LDA run on Ag6SbBi (P-6m2) finished: calculated band gap = 0.00 eV
HSE06@PBE run on ordered AlP0.75As0.25 (Pm) finished: calculated band gap = 2.15 eV
GW (G0W0@PBE) run on tetragonal rutile tin(IV) oxide, sheared by +0.75% between the [100] and [001] axes finished: calculated band gap = 1.73 eV [experiment: unstrained SnO2 (rutile, P42/mnm): band gap = 3.7 eV]
PBEsol run on MgZnO2 (R-3m), -3% uniaxial strain along [0001] finished: calculated band gap = 2.68 eV [experiment: Mg0.5Zn0.5O (alloy): band gap = 4.5 eV (film)]
HSE06@PBE run on y-YPS, under uniaxial strain of +1% in the [100] direction finished: calculated band gap = 7.06 eV
HSEsol run on SnSb2Te4 (R-3m) finished: calculated band gap = 0.25 eV
PBEsol run on NiZnSe2 (R-3m), -0.8% (0001) biaxial strain finished: calculated band gap = 0.00 eV
PBE run on zinc monosulfide (P3m1), -1.2% (0001) biaxial strain finished: calculated band gap = 2.06 eV [experiment: unstrained ZnS (β, zincblende, F-43m): band gap = 3.84 eV]
LDA run on Ta4CBr (P4mm) finished: calculated band gap = 0.00 eV
LDA run on ordered YIn0.5Ga0.5O3 (R3) finished: calculated band gap = 2.93 eV
HSE06@PBE run on Ca4PBiO (I4mm), in the Ca4AsBiO lattice finished: calculated band gap = 1.96 eV
HSE06@PBE run on h-BN (P63/mmc), +2% biaxial strain in the (0001) plane, other dimensions held finished: calculated band gap = 4.59 eV [experiment: unstrained BN (hexagonal, P63/mmc): band gap = 6.0 eV (direct)]
PBEsol run on ScFeBC (P4mm) finished: calculated band gap = 0.00 eV
PBE run on zirconium(IV) carbide (P63mc), in the SnC lattice finished: calculated band gap = 0.60 eV
HSE06@PBE run on NaLiNb2O6 (R3) finished: calculated band gap = 5.13 eV
rSCAN run on Sn2Si3Ge5 (I-4m2), +1.2% biaxial strain in the (001) plane finished: calculated band gap = 0.27 eV
PBE+D3(BJ) run on NaZn2Ge2 (I4/mmm), under uniaxial strain of -2% in the [001] direction finished: calculated band gap = 0.00 eV
PBE run on Rb2SnClI5 (I4mm), pressurized to 2 GPa finished: calculated band gap = 0.00 eV
mBJ run on ScInO3 (R32), +1% (0001) biaxial strain finished: calculated band gap = 4.73 eV
HSE06 run on potassium metazirconate (Pnma), sheared by +6.75% between the [001] and [010] axes finished: calculated band gap = 5.25 eV
LDA run on LiGePO5 (Pnma), in the LiTiPO5 lattice finished: calculated band gap = 2.57 eV
HSE06 run on rock-salt NaBr (Fm-3m), -1.5% biaxial strain in the (111) plane finished: calculated band gap = 5.21 eV [experiment: unstrained NaBr (NaCl structure, Fm-3m): band gap = 7.5 eV (approximate value)]
GW (G0W0@PBE) run on 1T-SnSe2 (P-3m1) finished: calculated band gap = 0.73 eV [experiment: band gap = 1.02 eV]
HSE06@PBE run on YTaO4 (P-4m2), at 5 GPa finished: calculated band gap = 4.38 eV [experiment: YTaO4 (phase not stated) at ambient pressure: optical gap = 5.2 eV (luminescence excitation spectrum)]